With DFT (r2SCAN), we obtain for the (10-10) surface of Nb<sub>3</sub>Se<sub>4</sub> (P6<sub>3</sub>/m) (outermost layer Nb, subsurface Se and, on the other side, outermost layer Se, subsurface 2 Se) a mean surface energy of 0.63 J/m² and a mean tensile surface stress averaged over directions of 0.9 N/m. Calculations on ScSnTe<sub>3</sub> (P2<sub>1</sub>/m) with r²SCAN+rVV10 yield a layer thickness between outermost nuclei of 7.09 Å, a layer spacing in the crystal of 10.27 Å and a shortest contact between layers of 3.98 Å. Calculations on the (1 0 0) surface of Ni<sub>2</sub>SiO<sub>4</sub> (Fd-3m) (outermost layer half a layer of Ni<sub>2</sub>O<sub>4</sub>, subsurface Si, Ni<sub>2</sub>O<sub>4</sub>, Si, Ni<sub>2</sub>O<sub>4</sub>, Si, Ni<sub>2</sub>O<sub>4</sub> and Si, from the bulk band edges) with hybrid DFT (HSE06) yield an ionization energy of 8.1 eV. Calculations on the (2 0 -1) surface of NiMnP<sub>2</sub>O<sub>7</sub> (C2) (outermost layer O, subsurface O, half a layer of NiMnP<sub>2</sub>O<sub>2</sub> and O) with r²SCAN+U yield a filled surface states above valence top of 0.16 eV, an empty surface states below conduction bottom of 0.84 eV and a tensile surface stress averaged over directions of 0.5 N/m. With DFT (r2SCAN), we obtain for the (001) surface of Y5Rh4Ir (P4/mmm) (ending in half a plane of Y over Rh, Y, Rh, Y and Ir) a surface energy of 1.8 J/m2. Calculations on the (0 0 1) surface of HfSe<sub>3</sub> (P2<sub>1</sub>/m) (outermost layer 2 Se, subsurface Hf) with r²SCAN+rVV10 yield a surface energy of 0.2 J/m2. Calculations on Cr on Mg's site in Mg3HgSe4 (P-43m) with r²SCAN+rVV10 with HSE06 band edges yield a unpaired electrons (charge +2) of 2, a unpaired electrons (charge +1) of 3 and a unpaired electrons (charge 0) of 4. Calculations on the (110) surface of MgZnRhO4 (Imma) (ending in half a plane of Zn over MgRhO4) with DFT (r2SCAN) yield a moment within spheres of topmost atoms (Rh) of 0.58 μB. With hybrid DFT (HSE06), we obtain for the (Zn<sub>Sn</sub>–H<sub>i</sub>) defect complex in rutile SnO<sub>2</sub> (remark: the host may rearrange around Zn_Sn–H_i(+1); the host may rearrange around Zn_Sn(+2)) a binding energy (positive if they attract) (Fermi level at the valence band's top) of 0.35 eV. With DFT (r2SCAN), we obtain for the (0 1 0) surface of Ca<sub>2</sub>CoRhO<sub>6</sub> (P-1) (outermost layer half a layer of Co, subsurface O) an outer atoms move out from slab middle (Co) of -0.49 Å. With DFT (r2SCAN), we obtain for a randomly substituted solid solution of Co<sub>21</sub>Ge<sub>1.5</sub>W<sub>0.5</sub>B<sub>6</sub> (Fm-3m) a mean sizes of spin moments in atomic spheres (Co) of 1.31 μB, a mean sizes of spin moments in atomic spheres (W) of 0.10 μB and a mean sizes of spin moments in atomic spheres (B) of 0.08 μB. Calculations on the (Se<sub>Si</sub>–Si<sub>i</sub>) defect complex in diamond cubic Si (Fd-3m) with hybrid DFT (HSE06) (remark: Se_Si–Si_i(0) has rearranged away from the named sites) yield a binding energy (positive if they attract) (Se_Si(0) + Si_i(0) → Se_Si–Si_i(0)) of 3.24 eV. Calculations on Ge on Mg's site in clinopyroxene MgGeO3 (C2/c) (site 4e at 0 0.09 0.25) with r²SCAN with HSE06 band edges (remark: further charges may be stable) yield a transition level above valence band (+2/0) of 3.36 eV and a transition level below conduction band (+2/0) of 1.23 eV. Calculations on the (0 1 0) surface of Cs<sub>2</sub>Zn(N<sub>3</sub>)<sub>4</sub> (Pca2<sub>1</sub>) (outermost layer Cs (out of Cs<sub>2</sub>N<sub>2</sub>), subsurface half a layer of N, half a layer of N, half a layer of N, CsN<sub>2</sub> (out of Cs<sub>2</sub>N<sub>2</sub>) and N) with DFT (r2SCAN) yield a filled surface states above valence top of 0.55 eV and a tensile surface stress averaged over directions of 0.2 N/m. With r²SCAN with HSE06 band edges, we obtain for Sr on Ag's site in 2H-AgCoO2 (P63/mmc) (in the growth that favours it most) (remark: further charges may be stable) a formation energy with Fermi level at valence band top (charge +1) of 1.88 eV. Calculations on H on O's site in B-Ta2O5 (C2/c) (site 8f at 0.11 0.45 0.97) with hybrid DFT (HSE06) (remark: further charges may be stable) yield a transition level above valence band (+1/0) of 4.33 eV and a transition level below conduction band (+1/0) of 0.37 eV.